First-principles data

## free-standing (100) slab of polar orthorhombic (Pca21) HfO2 with 6 cation layers, polar axis c, with 1 H2O taken up on each face per 25 Å² cell
r2SCAN+rVV10 results
remark: not checked against measurements
change from the bulk in the spacing between cation layers 1 and 2 (counted from the surface, mean of both faces): 0.1 %
change from the bulk in the spacing between cation layers 2 and 3 (counted from the surface, mean of both faces): 0.4 %
change from the bulk in the spacing between cation layers 3 and 4 (counted from the surface, mean of both faces): 0.3 %

## a free-standing (010) film of 5 cation layers cut from polar orthorhombic (Pca21) ZrO2, polar axis c, bare
r2SCAN+rVV10 results
remark: this method missed its lab check; it may have no barrier to the lower form; only metastable
change from the bulk in the spacing between cation layers 1 and 2 (counted from the face with the higher vacuum level): 10.4 %
change from the bulk in the spacing between cation layers 2 and 3 (counted from the face with the higher vacuum level): -1.5 %
change from the bulk in the spacing between cation layers 3 and 4 (counted from the face with the higher vacuum level): 8.0 %
change from the bulk in the spacing between cation layers 4 and 5 (counted from the face with the higher vacuum level): -1.5 %

## isolated slab with 10 metal-atom layers built from bulk P21/c Hf0.5Zr0.5O2 in the (-101) orientation, Hf and Zr in alternate planes, bare
r2SCAN+rVV10 results
remark: this method missed its lab check
change from the bulk in the spacing between cation layers 1 and 2 (counted from the surface, mean of both faces): -9.6 %
change from the bulk in the spacing between cation layers 2 and 3 (counted from the surface, mean of both faces): -1.7 %
change from the bulk in the spacing between cation layers 3 and 4 (counted from the surface, mean of both faces): 1.0 %
change from the bulk in the spacing between cation layers 4 and 5 (counted from the surface, mean of both faces): -0.8 %
change from the bulk in the spacing between cation layers 5 and 6 (counted from the surface, mean of both faces): -0.3 %